Calculated properties

crystal, symmetry, system, functional, remark, result
ordered Pt₅InAs₀.₅P₀.₅, "Pmmm, no. 47", -, DFT-LDA, -, E_f -0.4 eV atom⁻¹
Zn₃Hg₃Se₃Te₂S, "P31m, no. 157", "point defect Ga_Zn, on 1 of 9 sublattice sites", DFT (PBE), doubtful, substitution energy 0.7 eV
BiSb₃Te₆, -, "point defect Sb_Te[0] (site 3 of 6) in a sheet, supercell size: 20 atoms, reference: pure elements", MACE-MPA-0 (machine-learned potential), -, formation energy E_f 0.9 eV
La₄Se₃O₄, "Amm2, no. 38", "point defect V_La[0] (site 2 of 3), supercell size: 33 atoms, reference: pure elements", r2SCAN meta-GGA, doubtful: it includes the strain energy of another functional's geometry, formation energy E_f 10.7 eV
CuPt-ordered Ga₀.₅Al₀.₅As, "R3m, no. 160", -, HSE06@PBE, -, computed minimum direct band gap 1.573 eV
orthorhombic silicon(IV) selenide, -, "point defect Oᵢ[0], 36-atom cell, Si-rich growth conditions", PBE+D3(BJ), -, formation energy E_f -1.4 eV
SnAgLi₂, "F4̄3m, no. 216", "point defect V_Li[0] (next to 4 Ag and 4 Li), supercell size: 32 atoms, reference: pure elements", DFT (PBE), -, formation energy E_f 1.3 eV
ordered Zr₀.₅Ti₀.₅Si, "Pmc2₁, no. 26", "point defect Nb_Zr (site 2 of 2), doped with 25% niobium", rSCAN, -, density of states within about 0.4 eV of the Fermi energy 0.366 states/eV per atom
(112̄0)-oriented CoPtO₂ delafossite surface, -, film 8.4 angstroms in thickness, DFT (PBEsol), -, electron work function 4.7 eV
(100)-oriented NiCoFe₂ surface, "I4/mmm, no. 139", film 3.6 angstroms in thickness, DFT (PBE), -, net magnetization 2.1 μB/atom
VTa₂C₃, "I4/mmm, no. 139", "point defect v_C[0] (next to 5 Ta and 1 V), supercell size: 30 atoms, reference: pure elements", DFT (PBEsol), -, formation energy E_f 0.5 eV
(001)-oriented PdCo₂ surface, "Immm, no. 71", film 7.9 angstroms in thickness, DFT (PBEsol), -, density of states within about 0.2 eV of the Fermi energy 1.148 states/eV per atom; spin polarization P close to the Fermi level -74.62 %; largest atomic spin magnetic moment 1.975 μ_B
Zr3O, P6322, "V substituting for Zr, 1 in 18", PET-OMAD-S (machine-learned potential), -, substitution energy 1.3 eV
TiSrLiH₆, "F4̄3m, no. 216", "point defect V_Sr[0], supercell size: 36 atoms, reference: pure elements", DFT (PBEsol), -, formation energy E_f 0.8 eV
(100)-oriented ordered W₀.₅Mo₀.₅Si₂ surface, "C2/m, no. 12", film 15.8 angstroms in thickness, DFT (PBE), -, surface energy σ 2.4 J/m2
GaInNAs, "P3m1, no. 156", -, r2SCAN meta-GGA, doubtful, average Fermi velocity 3.381 10⁵ m/s